- amorphous InGaZnO4, Zn atom (bonded to 5 O; 3.39 Å from the defect) at an O vacancy (charge +2; the missing O was bonded to 2 Ga and 1 Zn; nearest metals Ga at 2.3 Å, Zn at 2.6 Å, Ga at 3.0 Å, Ga at 3.4 Å and Zn at 3.4 Å): HSE06 on r²SCAN geometries (remark: such values missed their lab check; a learned potential made the glass) quadrupole coupling C_Q of ⁶⁷Zn -17.6 MHz